Simulation summary

W2MoTe4Se2 (P3m1) by r2SCAN + SOC (remark: The undoped crystal's own electrons and holes change the coefficient by 10 μV/K or more up to 10¹⁸ per cm³ at 300 K, up to 10¹⁹ at 600 K and up to 10²⁰ at 900 K, and the second set's often at heavier doping and lower temperature too. Those values, of which some even have their sign reversed, hang on the gap, and on giving electrons and holes the same relaxation time. r2SCAN usually makes a gap too narrow. HSE06 gives these bands a gap of 0.38 eV) => Seebeck coefficient S (undoped, DOS scattering, 300 K) -10 μV K⁻¹
MnRuIrSn (F-43m) by r2SCAN + SOC => Mn orbital moment for magnetization along [1 −1 1] 0.040 Bohr magnetons, Ir orbital moment for magnetization along [1 −1 1] -0.001 Bohr magnetons, Mn orbital moment for magnetization along [110] 0.040 Bohr magnetons, Ir orbital moment for magnetization along [110] 0.013 Bohr magnetons
LaNi3Pt2 (P6/mmm) by r2SCAN + SOC => MAE density 0.29 MJ/m³, anisotropy energy E_ani 0.059 meV per magnetic atom
LaRhIrAs2 (P4/nmm), Ir-193 Mossbauer data by DFT (r2SCAN) => nuclear quadrupole splitting of Ir -0.74 mm/s, electric field gradient (EFG) V_zz at iridium nuclei -4.81 ×10²¹ V/m², asymmetry parameter η of the Ir EFG tensor 0.00
Cs4Hg2ZnBi2 (C2/m) by r2SCAN+rVV10 => electric field gradient (EFG) V_zz at mercury nuclei -38.3 ×10²¹ V/m², asymmetry parameter η of the Hg EFG tensor 0.09
La5AuTe4 (I4/m), Au-197 Mossbauer data by r2SCAN+rVV10 => nuclear quadrupole splitting of Au -2.39 mm/s, electric field gradient (EFG) V_zz at gold nuclei -22.5 ×10²¹ V/m², asymmetry parameter η of the Au EFG tensor 0.00
SiO2(101) (I-42d) covered by rhombohedral Sb(0001) by r2SCAN+rVV10 (remark: this method failed a lab check: work of separation) => W_sep 0.13 J/m^2
cuspidine (Ca4Si2O7F2), vacant Si site (Va_Si), at (0.23, 0.19, 0.63) on a 4e lattice site by hybrid DFT (HSE06) => (+3/+2) triple donor level above the valence band 0.19 eV
Rb2MnSc2Se6 (C2/m) by r2SCAN + SOC => MAE density 0.010 MJ/m³, anisotropy energy E_ani 0.019 meV per magnetic atom
Sb2TeSe2 (R-3m), conduction electrons by r2SCAN + SOC (remark: The undoped crystal's own electrons and holes change the coefficient by 10 μV/K or more up to 10¹⁸ per cm³ at 600 K and up to 10¹⁹ at 900 K, and the second set's often at heavier doping and lower temperature too. Those values hang on the gap, and on giving electrons and holes the same relaxation time. r2SCAN usually makes a gap too narrow. HSE06 gives these bands a gap of 0.50 eV) => S at carrier concentration 1e+18 cm⁻³ and T = 900 K -49 μV K⁻¹
K2GeF6 (P-3m1), Sb on Ge's site, in the growth that favours it most by r2SCAN with HSE06 band edges => midgap formation energy -0.30 eV
V2Ir3Pt (Cmmm) by DFT (r2SCAN) => electric field gradient (EFG) V_zz at platinum nuclei 5.63 ×10²¹ V/m², asymmetry parameter η of the Pt EFG tensor 0.09
a-ScO1.09N0.27 deposited on Si by DFT (r2SCAN) (remark: a learned potential made the glass; this method failed its lab check) => mass density of the insulator 3.675 g cm⁻³, insulator ε_∞ 4.837
Ag3Au2Zn (Cmmm), 197Au Mössbauer spectrum by DFT (r2SCAN) => nuclear quadrupole splitting of Au -0.36 mm/s, electric field gradient (EFG) V_zz at gold nuclei -3.26 ×10²¹ V/m², asymmetry parameter η of the Au EFG tensor 0.56
Pd2PtAg (R-3m) by r2SCAN + SOC => orbital moment of Pd for c-axis magnetisation 0.029 Bohr magnetons, orbital moment of Pt for c-axis magnetisation 0.056 Bohr magnetons, Pd orbital moment for magnetization along the a axis 0.005 Bohr magnetons, Pt orbital moment for magnetization along the a axis 0.111 Bohr magnetons
MoIrPt2 (Pmm2), Ir-193 Mossbauer data by DFT (r2SCAN) => nuclear quadrupole splitting of Ir -0.50 mm/s, electric field gradient (EFG) V_zz at iridium nuclei -3.26 ×10²¹ V/m², asymmetry parameter η of the Ir EFG tensor 0.04
Rb8Br4Cl3 (C2/m) by r2SCAN+rVV10 shifted to the HSE06 gap => real part of the refractive index at 589 nm with the electric field 19° off the a axis 1.30, refractive index at 589 nm for light polarized along b 1.34, refractive index at 589 nm at 26° to the c axis 1.54
Ba2BiScO6 (Fm-3m), at T = 300 K by DFT (r2SCAN) => percentage of the inverse lifetime of heat-carrying phonons due to four-phonon collisions 22, Wigner coherence term as a percentage of total κ_L 10
RbHgInI2 (C2/m) by r2SCAN+rVV10 => absolute value of eQV_zz/h at the mercury nucleus 51.3 MHz, highest Hg NQR frequency 25.7 MHz
CaFe2Ga2C (P4/mmm) by r2SCAN + SOC => Fe orbital moment for magnetization along [110] 0.045 Bohr magnetons
Cs2TcBr5Cl (I4mm) by r2SCAN + SOC => orbital moment of Tc for c-axis magnetisation 0.035 Bohr magnetons, Tc orbital moment for magnetization along [1 −1 0] 0.016 Bohr magnetons, Cl orbital moment for magnetization along [1 −1 0] 0.004 Bohr magnetons
Ba2GeO4 (barium orthogermanate) (P21/c), O self-interstitial (O_i), growth conditions most conducive to defect formation by r2SCAN with HSE06 band edges => formation energy at the VBM for charge state +2 0.42 eV
moganite-type aluminum phosphate (P2/c), at T = 300 K by DFT (r2SCAN) => a-axis κ_ph within one 100 nm crystallite 4.8 W m-1 K-1, κ_L ∥ b (within one 100 nm grain) 2.1 W m-1 K-1, phonon thermal conductivity in the c direction inside one 100 nm grain 4.2 W m-1 K-1
KHgRhCl6 (P-31c) by r2SCAN+rVV10 => electric field gradient (EFG) V_zz at mercury nuclei 8.90 ×10²¹ V/m², asymmetry parameter η of the Hg EFG tensor 0.00